First-principles data

tetragonal Ca2Ti2As2OCl2 (I4/mmm), under biaxial strain of +1.5% in the (001) plane, other dimensions fixed | PBEsol+DMFT | maximum long-time d-shell magnetic moment in the paramagnetic phase 0.363 μ_B | largest instantaneous d-shell magnetic moment 1.500 μ_B | quasiparticle mass enhancement 1.464
trigonal Ru3RhCo6 (P3m1), +4.5% [1-100] uniaxial strain | HSEsol | magnetic moment 1.50 μB/atom
cubic BeHg3S4 (P-43m), at p = 2 GPa | rSCAN | hole effective mass (harmonic mean over directions) 0.854 m₀ | 50th-percentile optical transition energy 4.954 eV
ZnO (Pm-3m) | revTPSS | electronic DOS in a window of about ±0.2 eV centered on the Fermi energy 0.277 states/eV per atom | mean Fermi speed 1.488 10⁵ m/s